Computed values

We ran r2SCAN+rVV10 on the band of the symmetric N-C stretch of CH3 bonded to N (the lower in wavenumber of 2 such; one mode per cell) at the reacting site after the step Hf-O-H* + SiH(NMe2)3 → Hf-O-SiH(NMe2)2* + HNMe2 (earlier: HfCl4 binds at O-H and loses Cl as HCl, then H2O replaces the grafted group's Cl with OH, releasing HCl (three times)) on hydroxylated α-cristobalite SiO2(101) (single silanols, 4.9 OH/nm²) (1.6 nm² surface cell) (remark: not checked against measurements; the product may have lower forms) and found that its infrared intensity I⊥ (per cell, field perpendicular to the surface plane) is 0.1 km/mol.